Relaxed structures from a DFT study of Hg on Zn's site at the threading mixed (a+c) dislocation in ZnO (P63mc)

They can include metastable forms and reference structures, such as a clean host or a free molecule. Learned potentials proposed many of the starting structures, and made any amorphous part.

The defect in the dipole's cell (HgO336Zn335), relaxed in r2SCAN:
672
Lattice="19.4025 -19.5811 2.2742 19.1206 19.5811 -3.3933 0 0 10.4225" pbc="T T T"
O 21.892 9.299 -1.963
O 17.096 12.107 -2.016
O 23.549 12.127 -1.99
O 15.599 14.994 -1.967
O 20.341 12.105 -1.932
Zn 28.356 7.496 -1.756
O 18.889 14.917 -1.829
O 22.129 14.927 -1.821
Zn 13.813 10.289 -1.663
Zn 26.725 10.252 -1.609
O 17.66 17.72 -1.615
O 20.873 17.713 -1.609
Zn 15.458 13.075 -1.471
Zn 26.888 4.735 -1.375
Zn 25.15 7.484 -1.425
Zn 17.017 10.213 -1.429
Zn 23.51 10.261 -1.388
Zn 25.178 13.059 -1.404
Zn 18.687 7.418 -1.312
Zn 21.946 7.455 -1.282
Zn 20.274 10.229 -1.331
Zn 18.709 13.018 -1.305
Zn 21.955 13.041 -1.285
Zn 17.246 15.823 -1.189
Zn 20.506 4.664 -1.105
Zn 23.731 4.68 -1.148
Zn 20.511 15.824 -1.131
Zn 35.779 0.893 -0.97
Zn 28.863 2.109 -0.987
Zn 32.607 1.263 -0.909
Zn 25.726 1.916 -0.913
Zn 19.275 18.618 -0.895
Zn 19.345 1.901 -0.822
Zn 22.54 1.899 -0.833
Zn 30.663 -0.516 -0.702
Zn 27.692 -0.845 -0.551
O 32.931 4.763 -0.628
Zn 21.323 -0.894 -0.487
Zn 24.521 -0.895 -0.518
O 8.457 1.941 -0.517
O 11.653 1.885 -0.534
Zn 34.62 3.75 -0.404
O 7.227 4.708 -0.288
Zn 26.578 -3.665 -0.162
Zn 13.007 0.553 -0.219
O 31.698 -4.406 -0.136
O 10.555 4.626 -0.127
O 9.033 7.481 -0.084
Zn 29.874 -3.553 0.02
Zn 3.661 0.912 0.029
Zn 6.854 0.928 0.01
Zn 10.03 0.873 -0.002
O 29.87 4.767 0.036
O 10.695 10.323 0.055
Zn 28.382 -6.428 0.158
Zn 17.029 -3.748 0.153
Zn 5.595 3.732 0.245
O 12.306 7.389 0.167
O 28.268 7.528 0.209
Zn 8.838 3.712 0.306
O 13.866 10.309 0.333
Zn 31.565 3.941 0.406
O 13.954 4.406 0.352
Zn 7.369 6.542 0.436
O 26.66 10.292 0.359
Zn 31.617 -6.325 0.465
Zn 12.125 3.57 0.514
O 15.467 7.363 0.483
O 25.111 7.487 0.542
O 15.505 13.11 0.519
O 12.342 -4.736 0.642
O 26.841 4.708 0.591
Zn 10.596 6.469 0.603
Zn 29.944 6.626 0.633
O 17.052 10.231 0.559
O 20.275 10.243 0.648
O 23.478 10.284 0.585
O 25.12 13.112 0.57
Zn 15.58 -6.582 0.692
O 33.844 -1.74 0.668
O 18.712 7.405 0.673
O 21.942 7.446 0.694
O 18.718 13.054 0.678
O 21.929 13.081 0.692
O 10.74 -7.497 0.806
O 17.241 4.55 0.776
O 23.733 4.645 0.827
Zn 12.23 9.283 0.794
Zn 28.332 9.381 0.822
O 17.266 15.884 0.801
Zn 33.33 -3.654 0.868
O 20.522 4.621 0.879
Zn 13.822 6.327 0.936
O 20.492 15.881 0.852
Zn 14.009 -9.356 0.952
Zn 14.044 -3.935 1.05
O 35.784 0.992 1.012
O 28.932 1.97 0.994
Zn 13.796 12.201 0.959
O 32.609 1.323 1.067
O 22.568 1.844 1.148
O 25.761 1.851 1.064
Zn 26.767 6.597 1.08
Zn 15.395 9.267 1.07
Zn 25.118 9.353 1.13
O 19.246 18.686 1.083
O 7.586 -7.47 1.189
Zn 12.42 -6.598 1.226
O 9.293 -4.695 1.213
O 30.62 -0.57 1.247
O 16.161 1.717 1.183
O 19.366 1.828 1.163
Zn 28.48 3.854 1.169
Zn 18.651 9.297 1.248
Zn 17.065 12.102 1.204
Zn 23.56 12.131 1.248
Zn 15.565 14.945 1.243
Zn 17.069 6.472 1.253
Zn 23.573 6.538 1.321
Zn 21.903 9.325 1.272
Zn 20.331 12.103 1.299
Zn 10.817 -9.349 1.408
O 27.7 -0.942 1.415
Zn 35.502 -0.931 1.405
Zn 15.575 3.623 1.357
Zn 20.339 6.523 1.373
Zn 18.871 14.886 1.396
Zn 22.116 14.906 1.412
O 6.195 -4.638 1.47
O 11.327 -1.956 1.517
O 21.342 -0.966 1.496
O 24.548 -0.961 1.462
Zn 25.358 3.74 1.471
O 34.542 3.873 1.547
O 14.921 -1.382 1.556
O 18.121 -1.026 1.56
Zn 32.513 -0.659 1.582
Zn 18.89 3.724 1.554
Zn 22.15 3.734 1.576
Zn 17.649 17.661 1.613
Zn 20.854 17.674 1.62
Zn 9.248 -6.58 1.707
O 4.962 -1.837 1.748
O 8.164 -1.829 1.656
O 12.964 0.581 1.736
Zn 10.942 -3.844 1.766
O 23.356 -3.754 1.786
O 26.624 -3.749 1.828
Zn 27.41 0.979 1.755
Zn 30.702 1.49 1.792
Zn 34.263 1.952 1.836
O 20.137 -3.762 1.866
Zn 17.816 0.9 1.927
Zn 20.984 0.941 1.896
Zn 24.191 0.945 1.856
O 20.148 -14.889 2.047
O 23.365 -14.881 1.962
O 21.907 -6.547 2.04
O 25.15 -6.536 2.01
O 29.962 -3.658 2.023
O 10.048 0.948 1.97
O 3.681 0.957 2.009
O 6.881 0.979 1.989
O 21.907 -12.114 2.122
O 25.153 -12.094 2.086
O 23.573 -9.324 2.106
O 26.836 -9.297 2.145
O 28.423 -6.472 2.145
O 16.967 -3.887 2.114
Zn 7.818 -3.718 2.089
Zn 14.848 0.628 2.105
O 20.345 -9.342 2.22
O 18.695 -6.594 2.236
Zn 4.622 -3.724 2.228
Zn 22.962 -1.855 2.211
Zn 26.161 -1.845 2.213
Zn 29.372 -1.736 2.152
O 5.617 3.779 2.229
Zn 19.864 -18.699 2.348
O 16.991 -14.831 2.26
O 18.698 -12.094 2.303
Zn 19.765 -1.862 2.276
Zn 13.046 -1.46 2.339
Zn 9.824 -0.977 2.344
O 31.375 3.661 2.269
O 8.88 3.779 2.295
Zn 16.583 -1.977 2.376
Zn 6.584 -0.924 2.427
O 7.39 6.58 2.418
O 17.119 -9.333 2.499
O 31.678 -6.326 2.469
Zn 21.77 -4.646 2.531
Zn 24.99 -4.629 2.5
Zn 3.362 -0.939 2.475
O 12.208 3.672 2.517
Zn 21.778 -15.88 2.552
O 15.491 -12.08 2.647
Zn 28.289 -4.543 2.624
Zn 33.048 4.633 2.585
O 10.638 6.504 2.59
O 29.857 6.525 2.601
Zn 18.596 -15.901 2.681
Zn 23.543 -13.056 2.684
Zn 25.206 -10.232 2.738
Zn 23.541 -7.441 2.683
Zn 26.782 -7.401 2.719
O 15.489 -6.552 2.657
Zn 18.633 -4.695 2.714
Zn 11.73 1.738 2.685
Zn 2.086 1.853 2.737
Zn 5.287 1.882 2.704
Zn 8.492 1.873 2.714
Zn 20.333 -13.076 2.788
Zn 21.987 -10.265 2.782
Zn 28.442 -10.224 2.837
Zn 20.354 -7.471 2.804
O 12.272 9.283 2.789
O 28.258 9.316 2.788
O 13.92 -9.313 2.918
Zn 30.03 -7.352 2.916
O 13.846 -3.674 2.903
O 33.409 -3.581 2.874
Zn 7.242 4.677 2.937
O 13.876 6.323 2.939
Zn 17.161 -13.043 3.047
Zn 18.786 -10.257 2.978
Zn 31.588 -4.401 3.047
O 26.688 6.524 3.049
O 13.851 12.194 2.959
O 12.316 -12.058 3.12
Zn 17.167 -7.47 3.1
O 28.344 3.727 3.132
Zn 10.535 4.582 3.084
Zn 9.008 7.475 3.135
O 15.436 9.247 3.066
O 25.075 9.317 3.099
O 12.331 -6.513 3.195
Zn 15.505 -4.663 3.203
O 17.103 6.431 3.243
O 18.669 9.276 3.232
O 21.892 9.298 3.248
O 17.097 12.103 3.195
O 23.55 12.126 3.22
O 15.602 14.981 3.245
Zn 15.597 -10.247 3.33
Zn 30.05 4.69 3.276
O 23.53 6.48 3.296
Zn 10.653 10.33 3.271
O 20.342 12.104 3.279
O 10.733 -9.288 3.375
O 35.479 -0.856 3.38
O 15.639 3.543 3.363
O 25.274 3.647 3.445
O 20.333 6.477 3.353
Zn 12.24 7.378 3.376
Zn 28.356 7.478 3.443
O 18.891 14.913 3.383
O 22.131 14.925 3.391
Zn 13.997 -12.994 3.498
O 32.451 -0.623 3.537
O 18.894 3.655 3.543
Zn 13.837 4.403 3.532
Zn 13.812 10.289 3.547
Zn 14.004 -7.471 3.563
O 22.109 3.66 3.557
Zn 26.728 10.246 3.6
O 17.679 17.713 3.597
O 20.882 17.709 3.602
O 9.162 -6.508 3.675
O 10.803 -3.709 3.73
O 27.306 0.873 3.734
Zn 15.406 7.355 3.696
Zn 15.458 13.067 3.744
Zn 12.409 -10.22 3.778
O 24.114 0.857 3.834
O 30.608 1.313 3.788
O 34.242 2.086 3.804
Zn 26.86 4.746 3.848
Zn 25.146 7.486 3.785
Zn 17.017 10.21 3.783
Zn 23.509 10.261 3.823
Zn 25.18 13.056 3.807
Zn 12.508 -4.68 3.891
Zn 33.85 -1.876 3.886
O 17.772 0.826 3.903
O 20.932 0.86 3.875
Zn 18.686 7.418 3.899
Zn 21.944 7.455 3.929
Zn 20.274 10.228 3.88
Zn 18.709 13.015 3.906
Zn 21.955 13.04 3.926
Zn 17.201 4.603 3.985
Zn 17.246 15.82 4.019
Zn 10.838 -7.455 4.053
O 7.731 -3.638 4.061
O 29.269 -1.89 4.129
O 14.768 0.573 4.065
Zn 28.844 2.066 4.076
Zn 20.503 4.664 4.105
Zn 23.723 4.677 4.062
Zn 20.511 15.822 4.08
O 4.57 -3.661 4.205
O 22.91 -1.928 4.19
O 26.115 -1.923 4.192
Zn 35.765 0.899 4.244
O 19.874 -18.642 4.329
O 19.712 -1.938 4.254
O 12.96 -1.327 4.303
O 9.735 -0.885 4.331
Zn 32.566 1.247 4.251
Zn 25.726 1.905 4.295
Zn 19.286 18.617 4.316
Zn 7.629 -7.458 4.435
O 16.584 -2.105 4.353
O 6.515 -0.849 4.408
Zn 30.679 -0.607 4.411
Zn 16.143 1.852 4.393
Zn 19.343 1.901 4.388
Zn 22.536 1.898 4.374
O 21.784 -15.832 4.531
Zn 9.327 -4.724 4.461
O 21.71 -4.693 4.506
O 24.961 -4.671 4.483
O 3.314 -0.874 4.455
O 32.922 4.786 4.544
O 28.298 -4.594 4.622
O 18.579 -15.834 4.656
O 23.543 -13.02 4.662
O 25.209 -10.215 4.718
O 23.517 -7.452 4.659
O 26.795 -7.411 4.706
O 18.536 -4.758 4.681
Zn 6.192 -4.659 4.711
Zn 21.321 -0.894 4.723
Zn 24.516 -0.891 4.692
Zn 27.69 -0.838 4.683
O 2.039 1.911 4.714
O 5.245 1.939 4.683
O 8.457 1.94 4.694
O 11.653 1.884 4.678
O 20.31 -13.038 4.762
O 21.961 -10.248 4.756
O 28.472 -10.209 4.826
O 20.292 -7.486 4.772
Zn 11.248 -2.08 4.758
Zn 14.89 -1.304 4.788
Zn 18.104 -0.915 4.783
Zn 34.599 3.754 4.784
O 18.732 -10.248 4.946
O 30.085 -7.357 4.916
Zn 8.128 -1.881 4.887
O 7.227 4.707 4.923
O 17.108 -13.002 5.011
Zn 23.337 -3.689 5.011
Zn 26.585 -3.674 5.037
Zn 4.936 -1.874 4.979
Zn 13.007 0.553 4.993
Zn 18.301 -17.738 5.1
O 17.074 -7.51 5.067
O 31.693 -4.401 5.077
Zn 20.138 -3.682 5.098
O 10.554 4.625 5.084
O 9.033 7.479 5.127
Zn 23.403 -14.913 5.195
Zn 25.136 -6.486 5.242
O 15.348 -4.777 5.157
Zn 3.66 0.912 5.239
Zn 6.854 0.927 5.221
Zn 10.03 0.872 5.209
O 29.849 4.78 5.246
Zn 20.211 -14.93 5.285
Zn 25.161 -12.096 5.317
O 15.513 -10.271 5.295
Zn 23.584 -9.298 5.341
Zn 21.916 -6.494 5.275
Zn 29.875 -3.525 5.252
O 10.695 10.319 5.267
Zn 21.945 -12.118 5.36
Zn 26.82 -9.275 5.37
Zn 28.385 -6.428 5.366
Zn 17.029 -3.75 5.364
O 12.306 7.388 5.378
O 28.251 7.539 5.41
Zn 17.09 -14.892 5.517
O 13.895 -13.048 5.46
Zn 18.769 -12.111 5.547
Zn 20.384 -9.319 5.462
O 13.896 -7.523 5.528
Zn 18.735 -6.539 5.48
Zn 5.594 3.732 5.456
Zn 8.838 3.712 5.517
O 13.866 10.307 5.543
O 13.952 4.406 5.562
Zn 7.369 6.541 5.647
O 26.656 10.297 5.569
O 12.318 -10.273 5.745
Zn 17.187 -9.345 5.742
Zn 31.615 -6.322 5.675
Zn 12.125 3.569 5.725
Zn 31.58 4.095 5.667
O 15.466 7.364 5.694
O 15.502 13.114 5.734
O 26.797 4.738 5.812
Zn 10.596 6.468 5.814
Zn 29.926 6.648 5.838
O 25.098 7.498 5.753
O 17.05 10.233 5.771
O 23.472 10.289 5.796
O 25.118 13.115 5.781
Zn 15.582 -12.134 5.886
Zn 15.579 -6.587 5.904
O 12.34 -4.74 5.853
O 33.898 -1.775 5.875
O 18.709 7.407 5.885
O 21.935 7.449 5.905
O 20.273 10.245 5.859
O 18.717 13.056 5.889
O 21.927 13.084 5.903
O 10.74 -7.502 6.018
O 28.692 1.997 6.031
O 17.237 4.551 5.986
O 23.711 4.65 6.036
Zn 12.23 9.281 6.005
Zn 28.328 9.388 6.031
O 17.263 15.884 6.011
Zn 33.331 -3.663 6.077
O 20.512 4.623 6.09
Zn 13.821 6.326 6.148
O 20.489 15.882 6.064
Zn 14.006 -9.363 6.162
O 35.824 0.986 6.224
O 32.747 1.212 6.211
Zn 13.796 12.199 6.171
Zn 14.043 -3.944 6.259
O 30.708 -0.861 6.334
O 25.706 1.851 6.277
Zn 26.755 6.623 6.303
Zn 15.395 9.266 6.281
Zn 25.113 9.362 6.343
O 19.239 18.686 6.296
Zn 12.419 -12.118 6.369
O 7.587 -7.474 6.4
Zn 12.419 -6.603 6.438
O 9.293 -4.697 6.424
O 16.157 1.718 6.394
O 19.357 1.829 6.374
O 22.545 1.845 6.357
Zn 28.439 3.887 6.358
Zn 17.063 12.105 6.415
Zn 17.067 6.472 6.465
Zn 23.565 6.542 6.532
Zn 18.649 9.299 6.46
Zn 21.9 9.328 6.483
Zn 20.329 12.105 6.51
Zn 23.558 12.135 6.46
Zn 15.558 14.953 6.451
Zn 10.816 -9.354 6.619
Zn 35.524 -0.932 6.616
Zn 15.572 3.623 6.568
Zn 20.334 6.525 6.585
Zn 18.868 14.888 6.605
Zn 22.114 14.908 6.623
O 6.196 -4.64 6.681
O 11.329 -1.958 6.728
O 21.341 -0.966 6.708
O 24.547 -0.963 6.675
O 27.724 -0.927 6.663
Zn 25.33 3.741 6.681
O 34.555 3.877 6.742
O 14.923 -1.378 6.768
O 18.12 -1.025 6.771
Zn 32.553 -0.711 6.804
Zn 18.883 3.724 6.766
Zn 22.135 3.735 6.79
Zn 17.64 17.66 6.822
Zn 20.85 17.675 6.831
Zn 9.248 -6.582 6.918
O 8.166 -1.83 6.867
O 12.963 0.58 6.948
Hg 30.624 1.54 6.925
Zn 10.942 -3.846 6.977
O 23.355 -3.757 6.996
O 26.619 -3.757 7.031
O 4.966 -1.839 6.96
Zn 27.33 0.981 7.005
Zn 34.308 1.956 7.046
O 18.247 -17.668 7.075
O 20.136 -3.762 7.077
Zn 17.809 0.9 7.139
Zn 20.968 0.937 7.109
Zn 24.152 0.937 7.069
O 23.364 -14.882 7.172
O 25.148 -6.539 7.222
O 10.049 0.948 7.181
O 3.689 0.955 7.22
O 6.884 0.978 7.2
O 20.146 -14.89 7.257
O 21.907 -12.115 7.333
O 25.152 -12.097 7.297
O 23.572 -9.326 7.317
O 21.906 -6.548 7.25
O 16.966 -3.886 7.325
Zn 7.819 -3.719 7.3
O 29.943 -3.702 7.259
Zn 14.846 0.628 7.317
O 20.345 -9.342 7.431
O 26.834 -9.304 7.355
O 18.695 -6.592 7.446
O 28.416 -6.492 7.354
Zn 4.623 -3.725 7.439
Zn 22.959 -1.86 7.422
Zn 26.161 -1.855 7.405
Zn 29.391 -1.769 7.397
O 5.62 3.779 7.44
O 16.99 -14.831 7.48
O 18.7 -12.093 7.514
Zn 19.764 -1.863 7.487
O 8.882 3.779 7.506
O 31.442 3.815 7.514
Zn 19.86 -18.698 7.557
Zn 16.583 -1.976 7.587
Zn 13.048 -1.464 7.551
Zn 9.826 -0.978 7.555
Zn 6.587 -0.925 7.638
O 7.391 6.58 7.629
O 17.121 -9.329 7.709
O 31.68 -6.334 7.678
Zn 21.768 -4.648 7.742
Zn 24.986 -4.632 7.712
Zn 3.367 -0.94 7.686
O 12.209 3.672 7.729
Zn 21.777 -15.88 7.762
Zn 28.267 -4.571 7.832
Zn 33.142 4.685 7.844
O 10.639 6.505 7.802
O 29.85 6.559 7.803
Zn 18.594 -15.904 7.891
Zn 23.542 -13.057 7.895
O 15.5 -12.07 7.852
Zn 25.203 -10.236 7.949
Zn 23.539 -7.444 7.894
Zn 26.775 -7.412 7.931
O 15.489 -6.55 7.869
Zn 18.632 -4.694 7.925
Zn 11.73 1.738 7.897
Zn 2.097 1.854 7.949
Zn 5.292 1.883 7.916
Zn 8.494 1.873 7.926
Zn 20.333 -13.078 7.998
Zn 21.986 -10.266 7.993
Zn 28.441 -10.226 8.048
Zn 20.353 -7.472 8.015
O 12.273 9.285 8.001
O 28.256 9.327 7.998
O 13.92 -9.311 8.128
Zn 30.03 -7.356 8.126
O 13.845 -3.672 8.11
O 33.397 -3.572 8.089
Zn 7.245 4.678 8.149
Zn 18.786 -10.256 8.189
O 13.877 6.323 8.151
O 13.852 12.194 8.172
Zn 17.163 -13.041 8.257
O 12.313 -12.054 8.336
Zn 17.168 -7.467 8.311
Zn 31.584 -4.41 8.255
O 28.378 3.701 8.331
Zn 10.536 4.582 8.295
O 26.698 6.523 8.271
Zn 9.009 7.476 8.346
O 15.437 9.247 8.277
O 25.076 9.316 8.312
O 12.331 -6.511 8.406
Zn 15.504 -4.661 8.414
O 18.669 9.278 8.444
Zn 15.601 -10.238 8.539
Zn 30.041 4.736 8.497
O 17.105 6.431 8.454
O 23.532 6.481 8.507
Zn 10.653 10.331 8.482
O 10.732 -9.285 8.587
O 35.461 -0.859 8.596
O 15.641 3.544 8.575
O 20.334 6.477 8.565
Zn 12.241 7.378 8.587
Zn 14.008 -12.974 8.698
O 25.287 3.655 8.657
Zn 13.838 4.403 8.744
Zn 14.004 -7.469 8.774
O 32.412 -0.589 8.77
O 18.898 3.656 8.756
O 22.116 3.661 8.772
O 9.162 -6.506 8.886
O 10.803 -3.708 8.942
Zn 15.407 7.355 8.908
Zn 12.409 -10.214 8.992
O 27.355 0.916 8.989
O 34.263 2.089 9.018
Zn 12.509 -4.678 9.103
Zn 33.815 -1.859 9.094
O 17.774 0.828 9.115
O 20.937 0.862 9.088
O 24.125 0.859 9.05
O 30.657 1.425 9.209
Zn 17.203 4.604 9.197
Zn 10.838 -7.452 9.264
O 7.731 -3.637 9.272
O 14.769 0.574 9.277
O 4.569 -3.659 9.417
O 22.914 -1.926 9.401
O 26.12 -1.921 9.384
O 29.328 -1.86 9.379
O 19.892 -18.646 9.537
O 19.713 -1.937 9.465
O 12.961 -1.327 9.514
O 9.734 -0.884 9.542
Zn 7.628 -7.454 9.646
O 16.585 -2.104 9.564
O 6.514 -0.848 9.62
Zn 16.145 1.852 9.605
O 21.791 -15.832 9.741
Zn 9.326 -4.722 9.672
O 21.71 -4.691 9.717
O 24.961 -4.667 9.695
O 3.311 -0.874 9.667
O 28.287 -4.592 9.832
O 18.594 -15.834 9.867
O 23.546 -13.019 9.873
O 25.209 -10.215 9.93
O 23.517 -7.45 9.87
O 26.794 -7.41 9.918
O 18.536 -4.755 9.892
Zn 6.191 -4.657 9.922
O 2.04 1.911 9.926
O 5.245 1.939 9.895
O 20.314 -13.036 9.972
O 21.962 -10.247 9.967
O 28.472 -10.209 10.037
O 20.293 -7.484 9.984
Zn 11.248 -2.079 9.969
Zn 14.89 -1.302 10
Zn 18.105 -0.915 9.994
O 30.083 -7.355 10.128
Zn 8.128 -1.88 10.098
O 17.113 -12.997 10.222
O 18.734 -10.245 10.157
Zn 23.335 -3.688 10.224
Zn 4.934 -1.873 10.191
Zn 18.328 -17.737 10.313
O 17.076 -7.504 10.278
Zn 20.139 -3.681 10.311
Zn 23.408 -14.912 10.407
O 15.346 -4.772 10.369
Zn 20.222 -14.927 10.498
Zn 25.163 -12.095 10.528
O 15.518 -10.257 10.505
Zn 21.916 -6.493 10.487
Zn 25.136 -6.483 10.453
Zn 21.948 -12.116 10.572
Zn 23.585 -9.296 10.553
Zn 26.82 -9.275 10.583
Zn 17.106 -14.89 10.717
O 13.916 -13.019 10.662
Zn 20.387 -9.317 10.673
O 13.897 -7.517 10.739
Zn 18.737 -6.536 10.692
Zn 18.775 -12.108 10.758
O 12.321 -10.264 10.956
Zn 17.193 -9.337 10.955
Zn 15.601 -12.114 11.104
Zn 12.427 -12.11 11.576
O 18.253 -17.667 12.288
